Computed values

Formula, Space group, System, Theory, Remark, Result
InBi3Sb2Te9, "Cm, monoclinic", "isolated sheet, 2 layers", HSEsol+SOC, doubtful, electron affinity χ 4.98 eV
Si8P7N, "Cm, monoclinic", -, DFT-PBEsol, -, reflectivity R(λ = 589 nm) 41.42 %; refractive index n (λ = 589 nm) 4.201; imaginary part of the refractive index at 589 nm 1.278; refractive index n (λ = 193 nm) 1.396; imaginary part of the refractive index at 193 nm 2.627
W2Se3Te, "Pmm2, orthorhombic", "Bi_Te, 1 in 4", r²SCAN+rVV10, "doubtful: the moment doesn't fit the electron count, so bands are partly filled on this k-mesh", total magnetic moment per cell 0.875 Bohr magnetons; maximum atom-resolved spin moment 0.173 Bohr magnetons
Cu5Pd6V, "C2/m, monoclinic", -, DFT-PBEsol, -, electronic density of states near the Fermi level (within about 0.4 eV) 0.649 states/eV per atom
SnZn2MgSe4, "I-42m, tetragonal", -, PET-OMAD-S (machine-learned potential), doubtful: the cell and its end members may not have kept one structure, energy relative to the composition-weighted average of Zn3SnSe4 and Mg3SnSe4 in their I-42m forms 11.92 meV per atom
MgScNiCu, F-43m, "(110) surface, 8.8 Å film", DFT-r2SCAN, -, electronic density of states near the Fermi level (within about 0.2 eV) 0.646 states/eV per atom
PdY2Ca(110) surface, "P4/mmm, tetragonal", 10.0 Å film, DFT-HSE06, -, calculated band gap Eg 0.00 eV
CoScBN(100) surface, "P4/nmm, tetragonal", 6.6 Å film, vdW-DF3-opt2, -, calculated band gap Eg 0.00 eV
Mo4S5Se2Te, -, "neutral Te_Se (site 2 of 2) in a sheet, 36-atom cell", HISS, -, calculated widest DOS gap near the Fermi level EF 2.089 eV; calculated energy of the lowest unoccupied state relative to the highest occupied state 2.089 eV
PdPtMg2, "Cmmm, orthorhombic", "neutral Pd_Pt, 32-atom cell, from the pure elements", WC, doubtful: it includes the strain energy of another functional's geometry, formation energy E_f 0.26 eV
Al2FeSc(110) surface, "P4/mmm, tetragonal", 6.2 Å film, PBEsol+DMFT, -, largest long-lived d-shell local moment in the paramagnetic state 1.774 Bohr magnetons; largest equal-time local magnetic moment of any d shell 2.240 Bohr magnetons
Cu2AgCo, "R3m, rhombohedral", -, EAM (force field), -, elastic stiffness c44 28.52 GPa; Poisson's ratio (Hill) 0.382; longitudinal sound speed in the polycrystalline material 4.325 km s⁻¹; polycrystalline shear wave velocity 1.889 km s⁻¹; Debye temperature from elastic constants 268.1 K